SevenNet-l3i5 (machine-learned potential) gives ScY$_{3}$Sr$_{2}$O$_{8}$ in #31 a formation energy of -3.32 eV per atom.